{"compound": "ordered W₀.₅Mo₀.₅SSe", "space_group": "No. 6", "system": "-1.5% biaxial strain in the (001) plane", "method": "PBE+D3(BJ)", "longest distance from W to its first shell of neighbours [Å]": 2.526, "strain normal to the (001) plane [%]": 0.821}
{"compound": "Ni₂RuSi₆", "space_group": "No. 164", "method": "DFT (PBE)", "remark": "without LO-TO splitting", "highest zone-center phonon [cm-1]": 379}
{"compound": "rhombohedral Al4C3", "space_group": "R-3m", "system": "+2% uniaxial strain along [0001]", "method": "DFT (PBEsol)", "computed smallest direct gap [eV]": 1.925}
{"compound": "MgCdSn2O6", "space_group": "R3", "method": "MS2", "hole mass (harmonic mean over directions) [m_e]": 2.229}
{"compound": "InGa₅N₆", "space_group": "No. 156", "system": "-0.5% biaxial strain in the (0001) plane", "method": "DFT (PBE)", "hole mass (harmonic mean over directions) [m_e]": 0.495, "energy relative to the unstrained cell [meV/atom]": 0.708, "mean in-plane stress, positive in tension [GPa]": -1.833}
{"compound": "HfTi₃CN₃", "space_group": "No. 160", "method": "optB88-vdW", "formation energy [eV/atom]": -1.80}
{"compound": "ordered Sn₀.₅Ge₀.₂₅Si₀.₂₅O₂", "space_group": "No. 82", "method": "r2SCAN+rVV10", "computed band gap [eV]": 2.32}
{"compound": "FeAsS", "space_group": "P21/c", "system": "-2% biaxial strain in the (100) plane", "method": "DFT-LDA", "mean in-plane stress, positive in tension [GPa]": -10.16}